## VPt4Si5 (P3m1), +2.4% biaxial strain in the (0001) plane, other dimensions held
SCAN+rVV10 results
density of states within about 0.2 eV of the Fermi level: 0.325 states/eV per atom
energy relative to the unstrained cell: 22.43 meV/atom
mean in-plane stress, positive in tension: 9.337 GPa